DFT results

r2SCAN+rVV10 predicts that amorphous In2O3–SnO2–ZnO (42.9 mol% In2O3, 42.9 mol% SnO2, 14.3 mol% ZnO) (remark: a learned potential made the glass) has a harmonic heat capacity (100 K) of 0.167 J/(g K), a harmonic heat capacity (150 K) of 0.242 J/(g K), a harmonic heat capacity (200 K) of 0.300 J/(g K), a harmonic heat capacity (250 K) of 0.342 J/(g K), a harmonic heat capacity (300 K) of 0.372 J/(g K) and a harmonic heat capacity (400 K) of 0.409 J/(g K).
r2SCAN+rVV10 predicts that amorphous Ge22Te46Se32 (remark: a learned potential made the glass) has a harmonic heat capacity (500 K) of 0.246 J/(g K) and a harmonic heat capacity (600 K) of 0.247 J/(g K).
r2SCAN+rVV10 gives amorphous La41Zr30Ta29 oxide (remark: a learned potential made the glass) a harmonic heat capacity (500 K) of 0.395 J/(g K) and a harmonic heat capacity (600 K) of 0.406 J/(g K).
r2SCAN+rVV10 gives amorphous In2O3–Ga2O3–SnO2 (29.9 mol% In2O3, 27.6 mol% Ga2O3, 42.5 mol% SnO2) (remark: a learned potential made the glass) a harmonic heat capacity (100 K) of 0.171 J/(g K), a harmonic heat capacity (150 K) of 0.252 J/(g K), a harmonic heat capacity (200 K) of 0.316 J/(g K), a harmonic heat capacity (250 K) of 0.363 J/(g K), a harmonic heat capacity (300 K) of 0.398 J/(g K) and a harmonic heat capacity (400 K) of 0.442 J/(g K).
r²SCAN predicts that amorphous Fe65Hf19B16 (remark: a learned potential made the glass) has a harmonic heat capacity (100 K) of 0.178 J/(g K), a harmonic heat capacity (150 K) of 0.237 J/(g K), a harmonic heat capacity (200 K) of 0.271 J/(g K), a harmonic heat capacity (250 K) of 0.292 J/(g K), a harmonic heat capacity (300 K) of 0.306 J/(g K) and a harmonic heat capacity (400 K) of 0.322 J/(g K).
r2SCAN+rVV10 predicts that amorphous Hf59Al30Ti11 oxide (remark: a learned potential made the glass) has a harmonic heat capacity (500 K) of 0.419 J/(g K) and a harmonic heat capacity (600 K) of 0.435 J/(g K).
r2SCAN+rVV10 gives amorphous (SiO2)0.75(B2O3)0.163(Al2O3)0.088 (remark: a learned potential made the glass) a harmonic heat capacity (100 K) of 0.281 J/(g K), a harmonic heat capacity (150 K) of 0.434 J/(g K), a harmonic heat capacity (200 K) of 0.565 J/(g K), a harmonic heat capacity (250 K) of 0.676 J/(g K), a harmonic heat capacity (300 K) of 0.771 J/(g K) and a harmonic heat capacity (400 K) of 0.920 J/(g K).
r2SCAN+rVV10 predicts that amorphous Ge20Te45S35 (at.%) (remark: a learned potential made the glass; the alloy has partly unmixed) has a harmonic heat capacity (500 K) of 0.292 J/(g K) and a harmonic heat capacity (600 K) of 0.294 J/(g K).
r2SCAN+rVV10 gives amorphous Si45As25Se30 (at.%) (remark: a learned potential made the glass) a harmonic heat capacity (500 K) of 0.431 J/(g K) and a harmonic heat capacity (600 K) of 0.438 J/(g K).
r²SCAN gives Fe80Zr5B15 glass (at.%) (remark: a learned potential made the glass) a harmonic heat capacity (100 K) of 0.230 J/(g K), a harmonic heat capacity (150 K) of 0.323 J/(g K), a harmonic heat capacity (200 K) of 0.377 J/(g K), a harmonic heat capacity (250 K) of 0.410 J/(g K), a harmonic heat capacity (300 K) of 0.432 J/(g K) and a harmonic heat capacity (400 K) of 0.456 J/(g K).
r2SCAN+rVV10 gives amorphous Si53N30H17 (ρ = 2.178 g/cm³) (remark: a learned potential made the glass) a harmonic heat capacity (500 K) of 1.01 J/(g K) and a harmonic heat capacity (600 K) of 1.07 J/(g K).
r2SCAN+rVV10 gives amorphous (ZnO)0.6(GeO2)0.2(WO3)0.2 (remark: a learned potential made the glass) a harmonic heat capacity (100 K) of 0.202 J/(g K), a harmonic heat capacity (150 K) of 0.283 J/(g K), a harmonic heat capacity (200 K) of 0.343 J/(g K), a harmonic heat capacity (250 K) of 0.388 J/(g K), a harmonic heat capacity (300 K) of 0.422 J/(g K) and a harmonic heat capacity (400 K) of 0.467 J/(g K).